DFT results

Calculations on the reaction [Cl]* + Ru(EtCp)2 → EtCp* + [Cl]Ru(EtCp) (Ru(EtCp)2 = bis(ethylcyclopentadienyl)ruthenium) at a full inhibitor layer of trichloro(propyl)silane (bound by Si(nPr)Cl3 → SiC3H7Cl2* + Cl*; 2.0 per nm²) on clean copper (111) surface (1.48 nm² supercell) with r2SCAN+rVV10 (remark: not checked against measurements) yield a reaction energy from the separated reactants to the separated products of 2.79 eV.